Calculated properties

- lanthanum scandium oxide in I4/mcm, tetragonal: GGA-PBEsol mh* (harmonic average over directions) 0.768 m_e
- Hf3N4Zr in Cmmm, orthorhombic, using the Hf3TiN4 cell parameters: GGA-PBEsol computed bandgap 0.00 eV
- cubic barium zirconium oxide in Pm-3m, cubic: PBEsol+SOC computed bandgap 3.09 eV [measured: band gap 5.33 eV (cubic perovskite)]
- BaHfO6SrTi in F-43m, cubic: GGA-PBEsol Hill-averaged Poisson ratio 0.249, longitudinal sound speed in the polycrystalline material 6.803 km/s, polycrystalline transverse sound velocity 3.934 km/s, Debye temperature from elastic constants 552.2 K
- K2O6SbTa in Fm-3m, cubic: r²SCAN (remark: without LO-TO splitting) ω_max(Γ) 887 1/cm
- MoSi8W3 in C2/m, monoclinic, under biaxial strain of +3% in the (001) plane: GGA-PBEsol longest center-to-vertex distance in the Mo coordination polyhedron 2.680 Å, strain component in the direction normal to (001) -1.111 %
- AlIn3N3Sb in Pm, monoclinic: vdW-DF2 N(E) within ~0.2 eV of EF 0.161 states/eV per atom
- rubidium hexafluoroarsenate(V) in R-3, rhombohedral: MACE-MPA-0 (machine-learned potential) atomic volume 18.2 A^3/atom
- TiNbN2 in C2/m, -2% biaxial strain in the (001) plane: MACE-MPA-0 (machine-learned potential) atomic volume 10.0 A^3/atom
- As2Ga7P4Sb in R3m, rhombohedral, -0.75% uniaxial deformation along [0001]: PET-OMAD-S+D3(BJ) (machine-learned potential) strain-induced change in total energy 0.442 meV atom⁻¹, uniaxial stress σ (positive in tension) -0.927 GPa
- Ir5PtW6 in Pmm2, orthorhombic: r²SCAN longest center-to-vertex distance in the Ir coordination polyhedron 2.818 Å
- CCaNa4S in P-6m2, hexagonal, [11-20], [0001] shear strain component = +3%: WC (remark: doubtful) N(E) within ~0.2 eV of EF 0.124 states/eV per atom
- Cr7Ta6 in R-3m, rhombohedral: GGA-PBE c33 339.0 GPa, c44 74.13 GPa
- BC2N in P222_1, orthorhombic, pressurized to 4 GPa: GGA-PBE longest center-to-vertex distance in the C coordination polyhedron 1.573 Å, relative volume change -1.040 %
- MgO2Zn in C2/c, monoclinic: GGA-PBE (remark: doubtful: it includes the strain energy of another functional's geometry) formation energy from the elements -2.01 eV/atom
- Mo2S3Se5Ti2 in P3m1, trigonal, using the W2Mo2S3Se5 cell parameters: PBE+D3(BJ) N(E) within ~0.4 eV of EF 0.299 states/eV per atom
- CaINZn in R3m, rhombohedral: PW91+U computed bandgap 0.28 eV
- KAgIn2S4 in I-4: GGA-PBE atomic volume 28.0 A^3/atom
- Cd3MgO8Sn2 in Pm, monoclinic, under biaxial strain of -1% in the (100) plane: GGA-PBEsol unit-cell edge length a 5.536 Å, b-axis length 3.140 Å, lattice parameter c 9.759 Å, ρ_calc 7.116 g cm⁻³, nearest-neighbor distance averaged over all atoms 2.118 Å, min. Cd–1NN distance 2.229 Å
- Na3Sb in Pmm2, +1.6% uniaxial strain along [010]: GGA-PBEsol (remark: doubtful) N(E) within ~0.2 eV of EF 0.222 states/eV per atom, average vF 6.635 10⁵ m/s
- WMoS2Te2 in P3m1, +0.8% uniaxial strain along [1-100]: HSE06@PBE computed bandgap 0.63 eV
- Sn2GeSi in R3m: PBEsol0 computed smallest valence-to-conduction band gap at the same k-point 1.046 eV
- B1 carborundum: LDA N(E) within ~0.2 eV of EF 0.131 states/eV per atom
- Mn3O13Ta4 in Cm, monoclinic: PBE+U unit-cell edge length a 12.91 Å, b-axis length 7.492 Å, lattice parameter c 7.360 Å, angle β between the conventional lattice vectors a and c 124.0 °